Simulation summary

low-density non-crystalline InGaZnO4 (mass density 5.24 g/cm³), O atom (bonded to 1 In and 2 Zn at 1.86 to 2.05 Å), quenched sample no. 3, free of defects by HSE06 on r²SCAN geometries (remark: such values missed their lab check; a learned potential made the glass) → C_Q(¹⁷O) 4.64 MHz
conversion of adsorbed RhCl(CO)2 and adsorbed AlI3 into adsorbed AlClI3 and adsorbed Rh(CO)2 on Al/Rh-terminated RhAl(110) by rev-vdW-DF2 (remark: this method puts whole depositions too far uphill) → reaction energy for separately adsorbed reactants and products -0.33 eV
SrTiO3 (perovskite, 4 f.u. cell, 1 Zr in place of Ti), stress-free, space group P1, pseudocubic axes a ≤ b ≤ c, single domain at 0 K and fixed strain by DFT (LDA) (remark: the same calculation in r2SCAN+rVV10 missed its lab check; the cell is polar, so this may be a frozen ferroelectric's response; omits the quantum motion that keeps real SrTiO3 non-polar) → smallest eigenvalue of the static dielectric tensor 54.4, intermediate principal component of the diagonalized static dielectric tensor 190, largest eigenvalue of the static dielectric tensor 339
unimolecular gas-phase decomposition of GaH(OH)2 to GaH(OH) + OH by PBE0-D3(BJ)//ωB97X-D3(BJ) (remark: not checked against measurements) → BDE(0 K) 4.31 eV
monoclinic HfO2 (space group P21/c), Mg on Hf's site next to a vacancy of O, charge -2, on the O site with 4 Hf at 2.14 to 2.25 Å, atom: O with 2 Hf at 1.99 to 2.07 Å and 1 Mg at 2.02 Å, 2.0 Å from the defect by DFT (r2SCAN) (remark: the vacancy's electrons may be shared out unevenly) → ground-state Bader charge of O -1.32 e, change in O Bader charge relative to the perfect crystal -0.03 e
cubic yttrium sesquioxide, Y vacancy, charge +1, spin 1, on the Y site with 6 O at a mean 2.28 Å, about C1 symmetry, nucleus: O with 4 Y at 2.29 to 2.31 Å, 6.38 Å from the atom with the most spin, mean of 2 alike by DD-PBE0 on HSE06 geometries (remark: the state is in doubt) → isotropic ¹⁷O hyperfine constant A_iso -1.52 MHz, axial component of the ¹⁷O hyperfine tensor, (A∥ − A_iso)/2 -1.46 MHz, nuclear quadrupole coupling constant of ¹⁷O 0.94 MHz, integrated spin magnetization in the atom's Voronoi volume 0.015 electrons
zirconium disilicide (space group Cmcm), Si-site Ni, Si site, Wyckoff 4c, nearest neighbor Si, d_NN = 2.39 Å by r²SCAN + defect scattering theory (remark: not checked against measurements; may not be converged with the cell's size) → direction-averaged residual resistivity per atomic percent in the dilute limit 32.4 μΩ cm per at.%, dρ_0,a/dc (c → 0) 26.1 μΩ cm per at.%, residual resistivity increase per at.% of defects along [010], dilute limit 52.9 μΩ cm per at.%, specific residual resistivity along the c axis (dilute limit) 18.2 μΩ cm per at.%
gaseous CHCl3, name: trichloromethane by ωB97M-V//ωB97X-D3(BJ) (remark: may be wrong, to judge by measurements) → adiabatic ionization energy 11.07 eV